## Ni2Rh2Ir (C2/m)
LDA results
volume: 12 Å³/atom

## MnFeGe (I4mm)
r2SCAN results
magnetic moment: 1.9 μB/atom

## TiGeO<sub>4</sub> (#109)
HSE06 results
lattice thermal conductivity along a at 300 K by the Boltzmann equation in HSE06: 8.67 W/(m K)
lattice thermal conductivity along b at 300 K by the Boltzmann equation in HSE06: 8.67 W/(m K)
lattice thermal conductivity along c at 300 K by the Boltzmann equation in HSE06: 8.28 W/(m K)
free path beyond which half of the heat is carried at 300 K by the Boltzmann equation in HSE06: 12.8 nm
mean lattice thermal conductivity with one isotope of each element at 300 K by the Boltzmann equation in HSE06: 8.61 W/(m K)
share of the heat-carrying phonons' scattering that is by four-phonon collisions at 300 K by the Boltzmann equation in HSE06: 12.8 %

## BPON<sub>2</sub> (#9)
an optimally tuned hybrid results
calculated band gap: 8.4 eV

## ScAsTe<sub>3</sub> (#62), temperature: 600, bands: hse06, carriers: holes, doping: 19
strained cells' levels (r2SCAN, without spin-orbit coupling) results
holes' deformation potential: 1.5 eV

## Ca<sub>2</sub>BAsN<sub>4</sub>(3 0 1) (#82)
r2SCAN results
remark: may be polar
surface energy: 0.8 J/m2

## CsYP2Se6(11-28) surface (P312)
r2SCAN+rVV10 results
remark: perhaps lowered by a distortion
surface energy: 0.3 J/m2

## ZnCdBr<sub>4</sub>(1 0 0) (#110)
r2SCAN results
ionization potential: 6.9 eV